r2SCAN meta-GGA predicts that the 19 non-hydroxyl O atoms (those within 4 Å of the defect) at an O vacancy holding two H (charge +2; as one H on metal and a hydroxyl; the missing O was bonded to 2 Ga and 1 Zn; nearest metals Ga at 1.7 Å, Zn at 2.0 Å, Ga at 2.9 Å, Zn at 3.0 Å and Ga at 3.3 Å) in amorphous Ga-Zn oxide (Ga:Zn = 1:5) (remark: not checked against measurements; a learned potential made the glass; without the cell's charged background, about 0.2 eV higher per unit of positive charge) has an average initial-state O 1s core-level binding energy shift relative to the same atoms in the defect-free structure of 0.23 eV.